Simulation summary

Within evGW0@r2SCAN, C2H5N3O3 (space group Cc) is found to have a calculated band gap of 6.57 eV.

3R-Ta2CS2 (+1% biaxial strain in the (0001) plane) was studied in r2SCAN+D3(BJ), where its calculated band gap equals 0.00 eV.